Calculated properties

At the M06-SX level, O1-nickel dioxide (under uniaxial strain of +0.8% in the [1-100] direction) shows a calculated minimum direct band gap of 3.283 eV.
According to DFT-LDA, ordered Ba0.5Ca0.5Se (P63/mmc) has a softest optical mode frequency at q = 0 (negative if unstable) of 58.29 cm⁻¹.
At the vdW-DF-C09 level, W2OF8 (C2/m) shows a cell volume per atom of 14.9 Å³ per atom.
According to HISS, PbCdSn2Se4 (P2/m) (under uniaxial strain of +1.5% in the [100] direction) has a cell volume per atom of 26.6 Å³ per atom.